Calculated properties

Zr₂TaNb₂N₅ (Imm2)
functional: SevenNet-l3i5 (machine-learned potential)
heat of formation: -1.25 eV per atom

Au3PdSn4 (P-3m1)
functional: MACE-MPA-0 (machine-learned potential)
heat of formation: -0.27 eV per atom

ordered In₀.₈₇₅Ga₀.₁₂₅P₀.₅As₀.₅ (Pmm2)
functional: PET-MAD-S 1.6 (machine-learned potential)
heat of formation: -0.38 eV per atom

ordered Ge₀.₈₇₅Sn₀.₁₂₅ (P3m1)
functional: PBEsol
heat of formation: 0.04 eV per atom

MgPbO₂ (P4mm)
functional: rev-vdW-DF2
heat of formation: -1.85 eV per atom

ordered In₀.₅Ga₀.₅P (P3m1)
functional: PBEsol
heat of formation: -0.27 eV per atom

MoCoNi₂ (Pmmm)
functional: rev-vdW-DF2
remark: not the ground state; doubtful: it includes the strain energy of another functional's geometry
heat of formation: 0.04 eV per atom

CoFe (P6̄m2)
functional: WC
remark: doubtful: a missing or small moment may come from starting with too little spin, or none
heat of formation: 0.13 eV per atom

BaCaVO4 (I4mm)
functional: PBEsol
heat of formation: -2.82 eV per atom

Ni₂PdSn (Fm3̄m)
functional: rSCAN
heat of formation: -0.21 eV per atom

PbSnHfNbO₆ (F4̄3m)
functional: PBEsol
heat of formation: -2.30 eV per atom

In₂BN₂As (Imm2)
functional: PBEsol
heat of formation: -0.13 eV per atom

CaPb (P4/mmm)
functional: PBEsol
heat of formation: -0.58 eV per atom
expt.: formation enthalpy -119.66 kJ/mol (298 K)

ZnGeN2 (R3m)
functional: RPBE
heat of formation: 0.15 eV per atom

CuMn₂InTe₄ (I4̄2m)
functional: PBE
heat of formation: -0.20 eV per atom

AlB₃N₂As₂ (P3m1)
functional: LDA
remark: doubtful: it includes the strain energy of another functional's geometry
heat of formation: 0.11 eV per atom

Ti3VO6 (Pm)
functional: SCAN
remark: doubtful: it includes the strain energy of another functional's geometry
heat of formation: -3.00 eV per atom

ordered In₀.₈Ga₀.₂P₀.₈As₀.₂ (Imm2)
functional: SCAN
heat of formation: -0.33 eV per atom

HoMn4Al8 (I4/mmm)
functional: PBE
heat of formation: -0.35 eV per atom

GeSi5C5Sn (P3m1)
functional: LDA
remark: doubtful: it includes the strain energy of another functional's geometry
heat of formation: -0.07 eV per atom

Si₃CO₈ (C2/m)
functional: PBE
heat of formation: -1.71 eV per atom

Sr2HfZrO6 (P4/mmm)
functional: PBE
heat of formation: -3.32 eV per atom

ordered SnS₀.₇₅Se₁.₂₅ (P3m1)
functional: PBE+D3(BJ)
heat of formation: -0.20 eV per atom

VPtSi (F4̄3m)
functional: r²SCAN
heat of formation: -0.56 eV per atom